DFT results

compound, symmetry, case, lab value, functional, remark, result
BaGa2B2S7, R32, -, -, HSE06, -, volume per atom 28 A^3/atom
tetragonal AlBaCa2FO4, #140, -, -, HSE06, -, calculated E_gap 6.4 eV
trigonal CoH6RbZn, #149, -, -, r²SCAN, -, volume per atom 11 A^3/atom
rhombohedral InPSi, #160, -, -, GGA-PBEsol, doubtful, me* 0.18 m_0
C3GaTi4 MAX phase, -, ε_biax = +2% in the (0001) plane, -, r²SCAN, -, (0001) out-of-plane strain -0.969 %
monoclinic CdGeMg2S4, #8, -, -, SevenNet-l3i5 (machine-learned potential), doubtful: it includes the strain energy of another functional's geometry, formation energy -0.9 eV atom⁻¹
tetragonal TaTiW2, #123, -, -, LDA, -, average DOS within approximately ±0.4 eV of the Fermi level 1.164 states/eV per atom
triclinic CuGeLiSe3, #1, -, -, r²SCAN, -, calculated min. direct gap 0.452 eV
tetragonal CdGeIn2Sb4, #121, -, -, TM, doubtful: it includes the strain energy of another functional's geometry, formation energy 0.1 eV atom⁻¹
PdPtNi4B2, Amm2, +1.6% biaxial strain in the (001) plane, -, r²SCAN, -, a-axis lattice constant 6.887 Å; b 2.993 Å; lattice parameter c 8.134 Å; mass per unit volume 11.05 g cm⁻³; mean nearest-neighbour distance 2.102 Å; shortest Ni–X distance (X in the first shell) 2.047 Å
orthorhombic BiCu3InSn3, #25, at a pressure of 1.5 GPa, -, r²SCAN, "doubtful: the k-mesh, or the interpolation on it, may be too coarse", average DOS within approximately ±0.2 eV of the Fermi level 0.329 states/eV per atom
tetragonal GeLi2PbSe4, #121, -, -, PET-OMat-S (machine-learned potential), without LO-TO splitting, highest-frequency Γ mode without LO–TO splitting 343 cm⁻¹
cubic IrSi2, #225, -, -, HSE06, -, volume per atom 15 A^3/atom
triclinic C9H9ClN2O2, #2, ε_biax = +1.6% in the (001) plane, -, rVV10, doubtful, me* 2.68 m_0
rhombohedral AlGa4InN6, #146, -, -, r2SCAN+rVV10, -, me* 0.18 m_0
triclinic C6H12Se2, #2, at a pressure of 1.5 GPa, -, r2SCAN+D3(BJ)-ATM, doubtful, directionally averaged hole effective mass (harmonic mean) 3.653 m_0
tetragonal Br, #87, -, "Br2 (orthorhombic, Cmce): density = 4.05 g/cm³ (123 K)", HSE06+D3, -, mass per unit volume 3.258 g cm⁻³; mean nearest-neighbour distance 2.328 Å; a-axis lattice constant 12.38 Å; lattice parameter c 4.249 Å; Br-site bond distance averaged over the first neighbor shell 2.328 Å
hexagonal K2NaP, #194, -, -, GGA-PBEsol, -, bulk modulus B0 19 GPa
TiAg2Al, Fm-3m, -, -, EAM (force field), -, volume per atom 18 A^3/atom
monoclinic AgAu7CuSn2, #8, under uniaxial strain of -2.25% in the [100] direction, -, r²SCAN, -, "average DOS within approximately ±0.4 eV of the Fermi level 0.299 states/eV per atom; elastic strain energy 0.959 meV/atom; σ (uniaxial, tension positive) -0.765 GPa"
trigonal GdGeLaN2O2, #156, -, -, GGA-PBEsol, -, directionally averaged hole effective mass (harmonic mean) 2.256 m_0; largest local magnetic moment (spin contribution) 6.778 Bohr magnetons
21H-CSi, -, ε_biax = -2% in the (0001) plane, "unstrained CSi (moissanite (hexagonal), P63mc): density = 3.2 g/cm³; unstrained CSi (α, 19-layer, P3m1): a = 3.073, c = 47.75 Å", HSE06, -, a-axis lattice constant 3.012 Å; lattice parameter c 52.99 Å; mass per unit volume 3.358 g cm⁻³; mean nearest-neighbour distance 1.854 Å; shortest C–X distance (X in the first shell) 1.853 Å; longest C–X distance (X = first-shell neighbor) 1.884 Å
tetragonal K2O4U, #139, -, -, GGA-PBEsol, -, ε(0) 13
rhombohedral AuSn, #166, -, -, GGA-PBEsol, -, bulk modulus B0 71 GPa
tetragonal F6NbV, #139, ε_biax = -1% in the (110) plane, -, HSE06, -, largest local magnetic moment (spin contribution) 2.604 Bohr magnetons
tetragonal Ba2GeO6Ta, #123, -, -, MACE-MPA-0 (machine-learned potential), -, lowest zone-center optical phonon frequency (negative if imaginary) -174.9 cm⁻¹
rhombohedral Br6GaTi, #148, -, -, r²SCAN, without LO-TO splitting, highest-frequency Γ mode without LO–TO splitting 227 cm⁻¹
triclinic C6H4ClNO2, #1, at a pressure of 6 GPa, -, HSE06+D3(BJ), without LO-TO splitting, highest-frequency Γ mode without LO–TO splitting 3301 cm⁻¹
MnCoP, P-62m, on the lattice of MnRhP, unstrained MnCoP (Pnma): saturation moment per atom = 1 μB (approximate), HSE06, -, magnetic moment per atom 1.9 μB/atom
triclinic CaO10SrTi4, #1, ε_biax = -3% in the (100) plane, -, GGA-PBEsol, -, me* 1.14 m_0
triclinic C18H14O2Se2, #2, at a pressure of 4 GPa, -, r2SCAN+D3(BJ), -, lowest zone-center optical phonon frequency (negative if imaginary) 60.62 cm⁻¹
ScAl2B6, P6/mmm, -, -, LAK, -, average DOS within approximately ±0.2 eV of the Fermi level 0.168 states/eV per atom